DFT results

Formula & Symmetry & Case & Method & Remark & Result \\
\hline
Mg2ZrPt3 & P4/mmm & neutral v_Pt (next to 8 Mg and 4 Pt), vs. pure elements, 24 atoms/cell & HSE06 & doubtful: it includes the strain energy of another functional's geometry & ΔE_f 1.90 eV \\
BaAsF & Cmcm & (001)-oriented surface, 10.7 Å thick film & PBEsol & - & D(E) averaged from about 0.2 eV below to about 0.2 eV above E_F 0.153 states/eV per atom \\
VNiGa2 & P4/mmm & - & r2SCAN & - & E_f -0.32 eV/atom \\
Nb3S4 & P63/m & Ti_Nb, 1 out of 12 & r2SCAN & - & substitution energy E_sub -0.70 eV \\
SrAg4 & I4/mmm & (100) surface, 8.6 Å film & HISS+SOC & doubtful: it includes the strain energy of another functional's geometry & E_surf 0.65 J m-2 \\
Sc5S7 & C2/m & neutral Sc vacancy (site 1 of 3), 36-atom cell & PBEsol & - & D(E) averaged from about 0.4 eV below to about 0.4 eV above E_F 0.060 states/eV per atom \\
MnPtCu2 & I4/mmm & (100)-oriented surface, 5.5 Å thick film & PBEsol & - & E_surf 2.08 J m-2 \\
La2TaN3O & Immm & - & MACE-MPA-0 (machine-learned potential) & - & lowest optical-branch frequency at the BZ center (negative for an imaginary mode) -92.73 cm-1 \\
CmCl3 & P63/m & - & PBEsol & - & arithmetic mean of the Voigt and Reuss shear moduli 21.47 GPa; E_VRH 54.54 GPa; stiffness matrix element C11 55.69 GPa; stiffness matrix element C12 19.04 GPa; stiffness matrix element C13 37.29 GPa; stiffness matrix element C33 77.17 GPa \\
Lu2CAt2 & P-3m1 & sheet, layer count 1 & rVV10 & doubtful: the gap is so narrow that the bands may be crossed or inverted & theoretical smallest direct gap 0.998 eV \\
Mg5Rh6P & C2/m & - & optB86b-vdW & - & D(E) averaged from about 0.4 eV below to about 0.4 eV above E_F 0.381 states/eV per atom \\
Mn3PtS8 & R-3m & neutral v_S (next to 2 Mn and 1 Pt), supercell size: 24 atoms & r2SCAN+rVV10 & - & total magnetic moment per cell 18 μ_B; highest spin moment of any atom 3.381 μ_B \\
InBiS2 & P21/m & (100)-oriented surface, 12.5 Å thick film & PBEsol & doubtful & E_vac − E_F 4.55 eV \\
Hf6AgSb2 & P-62m & - & PBEsol & - & cell volume per atom 20.9 Å³ per atom \\
Na2ZnSiSe4 & I-4 & (100)-oriented surface, 6.7 Å thick film & r2SCAN & doubtful: it includes the strain energy of another functional's geometry & E_surf 0.29 J m-2 \\
TaMo3S4Te4 & Pm & I_Te (site 3 of 4), 1 out of 8 & vdW-DF2 & doubtful: it includes the strain energy of another functional's geometry & substitution energy E_sub -0.39 eV \\
YCuIn & P-62m & - & r2SCAN & - & E_f -0.52 eV/atom \\
Mn3Fe2Co & Cmm2 & (010) surface, 3.9 Å film & MACE-MPA-0 (machine-learned potential) & - & E_surf 2.21 J m-2 \\
LiNiH3 & Pm-3m & neutral B_i, supercell size: 40 atoms & r2SCAN+rVV10 & - & D(E) averaged from about 0.4 eV below to about 0.4 eV above E_F 0.143 states/eV per atom \\
MgPt2Ni & I4/mmm & (100) surface, 7.8 Å film & PBEsol & - & D(E) averaged from about 0.2 eV below to about 0.2 eV above E_F 0.995 states/eV per atom; highest spin moment of any atom 0.631 μ_B \\
TaIrAl & P-62m & (10-10)-oriented surface, 12.8 Å thick film & PBEsol & - & E_vac − E_F 4.61 eV \\
Hf8Sn & I4/mmm & (101)-oriented surface, 7.8 Å thick film & HISS & - & E_vac − E_F 3.53 eV \\
Mg3PdAl3Ge2 & P-62m & - & HSE06 & - & stiffness matrix element C33 130.8 GPa; stiffness matrix element C44 43.34 GPa; isotropic Poisson ratio (VRH) 0.266; longitudinal wave velocity of the polycrystalline aggregate 5.801 km/s; shear sound speed (polycrystalline) 3.274 km/s; elastic-constant Debye temperature T_D 416.8 K \\
In2Al3N5 & C2 & (100)-oriented surface, 14.6 Å thick film & HSE06 & - & electron affinity χ 2.89 eV \\